DFT results

| compound | symmetry | system | method | result |
|---|---|---|---|---|
| L12 Ni₃Ge | Pm3̄m | - | r²SCAN | density of states within about 0.2 eV of the Fermi level 0.582 states/eV per atom; mean Fermi velocity 1.517 10⁵ m/s |
| ZrPd2Al5 | I4/mmm | (100) surface, 8.2 Å film | BEEF-vdW | density of states within about 0.2 eV of the Fermi level 0.441 states/eV per atom |
| Sr-Au-Cu-Ga compound SrAu₄CuGa₂ | R3̄m | (101̄0)-oriented surface, 6.3 Å thick film | BEEF-vdW | density of states within about 0.2 eV of the Fermi level 0.450 states/eV per atom |
| Sr-Au-Al compound Sr₂Au₂Al | Fdd2 | - | HSE06 | density of states within about 0.2 eV of the Fermi level 0.547 states/eV per atom |